DFT results

tetragonal Fe4 Ga1 Ir2 Si1 [P-4m2]; PBEsol; polycrystalline transverse sound velocity 2.633 km s⁻¹; Debye temperature (elastic) 382.7 K